Zr$_3$NbC$_2$N$_2$ [R$\bar{3}$m] by r2SCAN-L → density of states within about 0.4 eV of the Fermi level 0.318 states/eV per atom
NbAgGa2 [P4/mmm], Al substituting for Ga, 1 in 16 by PBEsol → density of states within about 0.4 eV of the Fermi level 0.328 states/eV per atom